Simulation summary

With r²SCAN+rVV10, we obtain for Ga4SnSb2Se [No. 121] a cell volume per atom of 27 Å³/atom.

Calculations on the Ga4SiS4 (201) surface [No. 205] with DFT (r2SCAN) yield a surface energy of 0.7 J m⁻².

With hybrid DFT (HSE06), we obtain for AlAsO3 [R-3] a calculated minimum direct band gap of 5.86 eV.

Calculations on alpha-quartz-type GaAsO4 with hybrid DFT (HSE06) yield a calculated minimum direct band gap of 5.54 eV, a calculated band gap in the presence of spin-orbit coupling of 5.44 eV, a mass density of 4.03 g/cm3 and an energy above the convex hull of competing phases of -87 meV/atom. Experimentally, it has a density of 4.2 g/cm³ (hexagonal, calculated from X-ray cell).

Calculations on Ca12Bi7ScGe12O48 [No. 148] with r²SCANh yield a calculated minimum direct band gap of 4.04 eV, a calculated band gap in the presence of spin-orbit coupling of 3.52 eV, a mass density of 5.62 g/cm3 and an energy above the convex hull of competing phases of 39 meV/atom.

With DFT (r2SCAN), we obtain for the Hf2AlN MAX phase (10-10) surface an E_vac − E_F of 3.8 eV.

Calculations on a neutral Zn vacancy defect (VZn) in BaPd2Zn2 [No. 139] (Zn-rich conditions) with DFT (r2SCAN) yield a defect formation enthalpy ΔH_f of 1.1 eV.

With DFT (r2SCAN), we obtain for Ta7Al [No. 200] a cell volume per atom of 18 Å³/atom.

Calculations on AgHg2GaTe4 [No. 121] with DFT (r2SCAN) yield a r2SCAN high-frequency relative permittivity of 12.90.

With DFT (r2SCAN), we obtain for Ti2Ta3B6 [No. 65] a cell volume per atom of 10 Å³/atom.

With DFT (r2SCAN), we obtain for Ti6GaC [No. 148] a bulk modulus B_0 of 128 GPa.

With r²SCAN+rVV10, we obtain for La3InTe6 [No. 58] an E_form of -1.5 eV per atom.

With DFT (r2SCAN), we obtain for ScAuGe [No. 186] a net magnetization of 0.0 μ_B/atom.

With DFT (r2SCAN), we obtain for Ca2Pt2Al [C2/c] a formation energy of the most stable exchange antisite pair of 1.86 eV.

With r²SCAN+rVV10, we obtain for Sr2Sb [No. 139] a bulk modulus B_0 of 31 GPa.

Calculations on κ-Na2Si2O5 with DFT (r2SCAN) yield a shear modulus μ of 33 GPa and a Young's modulus of 79 GPa. As measured, Na2Si2O5 (amorphous) has a shear modulus of 22.9 GPa and a Young's modulus of 60.3 GPa.